oxygen interstitial in a-In2O3, at a site where it rests at charge 0 as a peroxide ion, with O bonded to In at 2.21 Å, In at 2.42 Å, and O bonded to In at 2.25 Å, In at 2.32 Å, In at 2.56 Å | HSE06 (relaxed in HSE06) (remark: a learned potential made the glass; not checked against measurements, and a related check on crystals missed; the RPA puts such levels lower in energy; one site in one model) | (-2/0) thermodynamic transition level below the conduction band edge: 0.86 eV
cassiterite (tin dioxide), selenium dopant on an oxygen site | DD-RSH-CAM (remark: an unsure finite-size correction; the host's gap may be too wide) | (+4/+6) thermodynamic transition level below the conduction band edge: 2.34 eV
amorphous indium tungsten zinc oxide (In:W:Zn = 3:1:2 in atomic ratio) with interstitial hydrogen, 155-atom sample no. 4 | HSE06 (relaxed in HSE06) (remark: a learned potential made the glass; not checked against measurements; the RPA puts such levels lower in energy) | E_CBM − ε(+1/-1) for the lowest-energy site at each q (hydride only at q = -1): -0.54 eV | CTL (+1/-1) depth from the CBM, most stable site at each charge: -0.06 eV
3R-molybdenum disulfide (R3m), arsenic dopant on a molybdenum site | DD-RSH-CAM (remark: a charge may not be stable; this method missed its lab check) | (-2/-1) thermodynamic transition level below the conduction band edge: 0.01 eV